Computed values

DFT (r2SCAN) run on stannic sulfide (I-42d, tetragonal), (110) facet, slab thickness = 6.1 Å finished: valence band maximum below the vacuum level = 6.77 eV [experimental value: SnS2 (P-3m1): ionisation energy 6.44 eV (single crystal, 300 K, slight surface contamination, possible band bending, XPS)]
hybrid DFT (HSE06) run on Ti₂CoCu₃Al₂ (Pm, monoclinic) finished: electronic density of states near the Fermi level (within about 0.4 eV) = 0.430 states/eV per atom